Crystal; Symmetry; System; Theory; Result
Sr2In; Pnma; -; r2SCAN; "interband ε2 (0.5 eV) 41; interband ε2 (0.75 eV) 27; interband ε2 (1 eV) 18; interband ε2 (1.25 eV) 22; interband ε2 (1.5 eV) 22; interband ε2 (2 eV) 15"
RhBiSb; #14; Mössbauer signal from 121Sb nuclei; r2SCAN; "isomer shift against InSb (Sb) -0.35 mm/s; quadrupole coupling (Sb) 8.44 mm/s; field gradient Vzz (Sb) -19.3 ×10²¹ V/m²; field gradient's asymmetry (Sb) 0.58"
RuRh6Zn; P4/mmm; -; r2SCAN; "unscreened plasma energy of free electrons 5.61 eV; least unscreened plasma energy over polarisations 3.97 eV; lowest plasmon 8.69 eV; plasmonic quality −ε1/ε2 at 633 nm 0.90; sunlight absorbed by an opaque piece 21 %; daylight through a 10 nm film 10 %"
PaTcH5; #71; -; r2SCAN; "electrons per atom (filled shells, H 1s) 1.0; band centre from the Fermi level (filled shells, H 1s) -5.76 eV"
FeNiPdPt; I-4m2; -; r2SCAN; computed band gap 0.0 eV
FePd8Al2; #12; -; r2SCAN; states at the Fermi level 0.46 per eV per atom
NiSbAs; #31; -; r2SCAN; mean interband ε2 from 800 to 2500 nm 25
Pa2UO7; R-3m; -; r2SCAN; energy of formation -3.8 eV per atom
Zn5Al3; #65; -; r2SCAN; "mean Bader charge (Zn) -0.33 e; mean Bader charge (Al) 0.55 e"
Pd7AuGe2; #139; -; r2SCAN; "permittivity at 633 nm (ε1) -6.0; permittivity at 633 nm (ε2) 14"
Sr4(CN2)N2; #62; -; r2SCAN; "field gradient Vzz (C) -3.86 ×10²¹ V/m²; field gradient's asymmetry (C) 0.00"
ScCrTeO6; P-31c; -; r2SCAN+U; "mean Bader charge (Sc) 2.21 e; mean Bader charge (Cr) 1.89 e; mean Bader charge (Te) 3.44 e; mean Bader charge (O) -1.26 e"